Compound & Symmetry & Functional & Formation energy from the elements [eV per atom] \\
\hline
Mg$_2$KAlTe$_4$ & I$\bar{4}$2m & HSE & -0.91 \\